When an isolated [10-10] wire in vacuum, 0.97 nm in diameter, of NbSi2 in P6_222 (periodic Nb14Si28 cell of 42 atoms, current parallel to the wire, at 300 K) is calculated with DFT-r2SCAN (remark: not checked against measurements), the ballistic conductance is 2.58 G₀, the ballistic conductance per cross-sectional area is 0.270 ×10¹⁵ S/m², the ratio to the bulk's ballistic conductance per area is 0.785 and the ratio to the bulk's conductivity (at the same constant relaxation time) is 0.575.
When an isolated [100] wire in vacuum, 0.64 nm in diameter, of PdSi in Pnma (periodic Pd6Si6 cell of 12 atoms, current parallel to the wire, at 300 K) is calculated with RPBE on rescaled r2SCAN geometries (remark: not checked against measurements; gapped, so only thermal carriers conduct and the value is very unsure), the ballistic conductance is 1.12 G₀, the ballistic conductance per cross-sectional area is 0.267 ×10¹⁵ S/m², the ratio to the bulk's ballistic conductance per area is 0.460 and the ratio to the bulk's conductivity (at the same constant relaxation time) is 0.141.
When an isolated [100] wire in vacuum, 0.93 nm in diameter, of W2N in I4_1/amd (periodic W16N8 cell of 24 atoms, current parallel to the wire, at 300 K) is calculated with PBEsol + non-self-consistent spin-orbit coupling on rescaled r2SCAN geometries (remark: not checked against measurements), the ballistic conductance is 3.81 G₀, the ballistic conductance per cross-sectional area is 0.442 ×10¹⁵ S/m², the ratio to the bulk's ballistic conductance per area is 0.496 and the ratio to the bulk's conductivity (at the same constant relaxation time) is 0.360.
When an isolated [100] wire in vacuum, 0.47 nm in diameter, of Cu3Al in Pmmn (transport along the wire at 300 K, repeat unit Al2Cu4 (6 atoms), axes chosen so that a is shorter than b) is calculated with DFT-r2SCAN (remark: not checked against measurements), the ballistic conductance (Fermi level shifted by -0.2 eV) is 3.99 G₀, the ballistic conductance (Fermi level shifted by -0.1 eV) is 4.00 G₀, the ballistic conductance (Fermi level shifted by +0.1 eV) is 4.22 G₀ and the ballistic conductance (Fermi level shifted by +0.2 eV) is 4.70 G₀.
We ran RPBE on rescaled r2SCAN geometries on an isolated [001] wire in vacuum, 0.43 nm in diameter, of Al3Ti in I4/mmm (D0₂₂ structure, 8 atoms per repeat, Al6Ti2, 300 K, current along the wire axis) (remark: not checked against measurements; partly reconstructed from the ideal cut) and found that its ballistic conductance (Fermi level shifted by -0.2 eV) is 2.75 G₀, its ballistic conductance (Fermi level shifted by -0.1 eV) is 2.16 G₀, its ballistic conductance (Fermi level shifted by +0.1 eV) is 2.00 G₀ and its ballistic conductance (Fermi level shifted by +0.2 eV) is 1.91 G₀.
We ran PBEsol on rescaled r2SCAN geometries on a free-standing 1.04 nm diameter [110] nanowire of TaC in Fm-3m (24 atoms per repeat, as Ta12C12, 300 K, current along the wire) (remark: not checked against measurements) and found that its ballistic conductance is 6.76 G₀, its ballistic conductance per cross-sectional area is 0.626 ×10¹⁵ S/m², its ratio to the bulk's ballistic conductance per area is 0.578 and its ratio to the bulk's conductivity (at the same constant relaxation time) is 0.217.
We ran RPBE on rescaled r2SCAN geometries on an isolated [111] wire in vacuum, 1.52 nm in diameter, of Ir in Fm-3m (temperature 300 K, axial current flow, 85 atoms in the 1D unit cell) (remark: not checked against measurements) and found that its ballistic conductance (Fermi level shifted by -0.2 eV) is 14.7 G₀, its ballistic conductance (Fermi level shifted by -0.1 eV) is 13.1 G₀, its ballistic conductance (Fermi level shifted by +0.1 eV) is 13.5 G₀ and its ballistic conductance (Fermi level shifted by +0.2 eV) is 14.7 G₀.
When an isolated [2-1-10] wire in vacuum, 0.81 nm in diameter, of Ta2N in P-3m1 (periodic Ta8N4 cell of 12 atoms, current parallel to the wire, at 300 K) is calculated with RPBE on rescaled r2SCAN geometries (remark: not checked against measurements), the ballistic conductance is 2.85 G₀, the ballistic conductance per cross-sectional area is 0.416 ×10¹⁵ S/m², the ratio to the bulk's ballistic conductance per area is 0.613, the ratio to the bulk's conductivity (at the same constant relaxation time) is 0.226 and the share of the ballistic conductance in the better-conducting spin channel is 51 %.
When an isolated [110] wire in vacuum, 1.83 nm in diameter, of RuAl in Pm-3m (periodic Al42Ru42 cell of 84 atoms, current parallel to the wire, at 300 K) is calculated with DFT-r2SCAN (remark: not checked against measurements; magnetic here, unlike the bulk, perhaps spuriously; functionals differ widely on its moments; the k-mesh may miscount a channel), the ballistic conductance is 16.6 G₀, the ballistic conductance per cross-sectional area is 0.486 ×10¹⁵ S/m², the ratio to the bulk's ballistic conductance per area is 0.357, the ratio to the bulk's conductivity (at the same constant relaxation time) is 0.150 and the share of the ballistic conductance in the better-conducting spin channel is 50 %.